Computed values

Formula  Space group  Case  Functional  Remark  Result
TiCu2Ag2S4  I-42m, #121  substitutional Se impurity at the S site (Se_S), 1 in 16  HSE06  -  theoretical largest energy gap near the Fermi level 2.450 eV; theoretical HOMO-LUMO energy gap ΔE_HL 2.450 eV
Ag2FeLa5  Pbam, #55  (100) surface plane, 9.1 Å film  LDA  doubtful: it includes the strain energy of another functional's geometry  surface energy per unit area 0.76 J/m2
FeTi2O5  Cmcm  (001) surface, 15.0 Å film  PBEsol  -  maximum atom-resolved spin moment 3.437 Bohr magnetons
Zn3NiPt  C2/c, #15  (001) surface plane, 8.6 Å film  HSE12  -  theoretical band gap 0.00 eV
rock-salt GaTe  Fm-3m  Cd substituting for Ga, 1 in 16  MS-B86bl  -  N(E) within ~0.4 eV of E_F 0.371 states/eV per atom
TiPd6In  P4/mmm  neutral Ti-on-Pd antisite (next to 8 Pd and 4 Ti), 32-atom cell, from the pure elements  rMS-RPBEl  doubtful: it includes the strain energy of another functional's geometry  defect formation energy -0.17 eV
Sn3Au3K  Pmmn, #59  (001) surface plane, 9.3 Å film  TM  doubtful: it includes the strain energy of another functional's geometry  surface energy per unit area 0.68 J/m2
Cs2VBr6  Fm-3m  Pb substituting for V, 1 in 4  N12-SX  doubtful  theoretical largest energy gap near the Fermi level 1.399 eV; theoretical HOMO-LUMO energy gap ΔE_HL 1.399 eV
Ir2Co3  I4/mmm  (110) surface, 5.6 Å film  HSE06  doubtful: it includes the strain energy of another functional's geometry  surface energy per unit area 2.51 J/m2
Mg2Zn3S4Se  Imm2  -  HSE06  -  cell volume per atom 21.7 Å^3/atom
CuAgAsO4  I-4, #82  -  r2SCAN  doubtful  theoretical largest energy gap near the Fermi level 0.532 eV; theoretical HOMO-LUMO energy gap ΔE_HL 0.532 eV
RbZnP  P63/mmc  (11-20) surface, 8.1 Å film  HSE06  -  EA 1.90 eV
ZnCu2Sc3  P-3m1, #164  neutral vacancy on the Zn sublattice (V_Zn), 36-atom cell  PBEsol  -  N(E) within ~0.4 eV of E_F 0.902 states/eV per atom
W2NbTa  F-43m, #216  substitutional Zr impurity at the Nb site (Zr_Nb), 1 in 8  PBEsol  -  substitutional energy 0.64 eV
CaSr3S4  Cmmm, #65  substitutional As impurity at the S site (As_S) (next to 1 Ca and 5 Sr), 1 in 16  vdW-DF-C09  -  total spin moment per cell 1 Bohr magnetons; maximum atom-resolved spin moment 0.660 Bohr magnetons
Ag4AuBa5  P4/mmm, #123  (110) surface plane, 8.5 Å film  HSE06  -  work function Φ 2.38 eV
IrMn2Hf3  P4/mmm, #123  substitutional Cr impurity at the Mn site (Cr_Mn), 1 in 8  r2SCAN  -  N(E) within ~0.4 eV of E_F 0.602 states/eV per atom; spin polarization near the Fermi level -36.23 %; total spin moment per cell 3.66 Bohr magnetons; maximum atom-resolved spin moment 2.874 Bohr magnetons
LaPdZn2Si  Imm2  (010) surface, 8.6 Å film  r2SCAN+SOC  -  surface energy per unit area 1.20 J/m2
In2ZnSc  -  film, in (001) orientation,, about 7 Å thick ({0001} on the underlying hexagonal axes)  WC  doubtful  N(E) within ~0.2 eV of E_F 0.677 states/eV per atom
ScFe4As2  P42/mnm  (100) surface, 6.9 Å film  PBEsol  -  total magnetic moment per atom 0.84 μ_B/atom
Ga2Sr2Ge  C2/m, #12  -  PET-MAD-S 1.6 (machine-learned potential)  -  cell volume per atom 27.0 Å^3/atom
InScN2  C2/c, #15  substitutional C impurity at the N site (C_N) (next to 3 In and 3 Sc), 1 in 16  HSE06  -  theoretical largest energy gap near the Fermi level 1.541 eV; theoretical HOMO-LUMO energy gap ΔE_HL 0.000 eV; maximum atom-resolved spin moment 0.439 Bohr magnetons
NiPt2Ru3  P3m1, #156  (11-20) surface plane, 5.4 Å film  HISS  -  theoretical band gap 0.00 eV
NiCo5V2  I4/mmm, #139  -  RPA@PBEsol  doubtful: it includes the strain energy of another functional's geometry  formation enthalpy -0.11 eV/atom